First-principles data

Task: estimate the DD-PBE0 on HSE06 geometries result for a Si-on-Hf antisite defect in HfO₄Si (space group I4₁/amd) (charge +1, spin 1/2, about C1 symmetry, nucleus: Si with 5 O at 1.74 to 1.87 Å and 1 Si at 2.54 Å, part of the defect, 3.05 Å from the atom with the most spin) (remark: a lower, rearranged state exists; the isotropic part lacks core polarization).
Answer: Si-29 contact hyperfine constant 0.71 MHz and b(²⁹Si) (A∥ = a + 2b) -0.41 MHz

Q: What does RPBE//r2SCAN+rVV10 give for amorphous HfO₂ with an initial OH coverage of 6.7 nm⁻², after substitution of 0.8 OH/nm² by Br (1.20 nm² cell) (remark: one patch of a glass that a learned potential made)?
A: The shift of the vacuum level from the unmodified surface, relative to the potential deep in the slab is 0.72 eV.

Q: What does RPBE//rev-vdW-DF2 give for the formation of NiCl₂* and CH₃N(CH₃)CH₂CHN(CH₃)CH₃* from Ni(CH₃N(CH₃)CH₂CHN(CH₃)CH₃)Cl₂* on NiAl(110) terminated by both Al and Ni atoms (remark: this method puts whole depositions too far uphill)?
A: The energy change of the surface reaction, each species adsorbed on its own is -0.24 eV.

Q: What does LAK on r2SCAN geometries give for an O atom (bonded to 2 In and 1 Zn; 3.69 Å from the defect) at an O vacancy holding one H (charge -1; as H on metal; the missing O was bonded to 1 Ga and 2 Zn; nearest metals Zn at 1.6 Å, Zn at 1.9 Å, Ga at 2.0 Å, Zn at 2.9 Å and Ga at 3.3 Å) in amorphous In-Ga-Zn-O (In:Ga:Zn = 1:1:2) (remark: such values missed their lab check; a learned potential made the glass; it may ionize in a larger cell; metals trap two of the electrons, and in HSE06 such forms are almost never as stable as charge +1)?
A: The ¹⁷O QCC (C_Q) is 4.41 MHz.

Task: estimate the r2SCAN on r2SCAN+rVV10 geometries result for a slab model of the monoclinic ZrO₂ (111) surface (P21/c, free-standing, 3 cation layers) (with 4 H2O taken up on each face per 49 Å² cell) (remark: not checked against measurements; sensitive to the arrangement of H).
Answer: vacuum-level difference ΔE_vac between the two sides (absolute value) 0.00 eV

Task: estimate the HSE06 on r2SCAN geometries result for a hydroxyl's O at interstitial H (charge +1) in amorphous InGaZnO₄ with a low mass density of 5.53 g cm⁻³ (remark: such values missed their lab check; a learned potential made the glass; some sites aren't minima in HSE06; some sites include a lasting rearrangement of the glass).
Answer: mean abs(C_Q) of ¹⁷O over 32 sites 5.98 MHz, minimum absolute nuclear quadrupole coupling constant C_Q of oxygen-17 among 32 sites 3.24 MHz, maximum magnitude of the ¹⁷O quadrupolar coupling constant C_Q over 32 sites 7.48 MHz, 1σ spread in the magnitude of C_Q(¹⁷O) across 32 sites 0.98 MHz, mean magnitude of the ¹⁷O quadrupolar coupling constant C_Q over the 5 sites coordinated by 1 Ga and 2 Zn 6.07 MHz and size of the quadrupole coupling C_Q of ¹⁷O (mean over the 4 sites where it's bonded to 2 In) 6.37 MHz

Q: What does optB88-vdW//rev-vdW-DF2 give for surface-bound COH on silicon-terminated tetragonal WSi₂(112) (remark: the same calculation in rev-vdW-DF2 missed its lab check)?
A: The E_f [CH₄(g)/H₂O(g)/H₂(g) reference] is 1.84 eV.

Q: What does RPBE on rescaled rev-vdW-DF2 geometries give for W in place of one Si atom 4.1 Å below the Si-terminated NbSi2(10-12) surface (remark: the same calculation in rev-vdW-DF2 missed its lab check on pure metals)?
A: The formation energy of substitutional W on the Si site (referenced to the elemental solids) is 2.36 eV.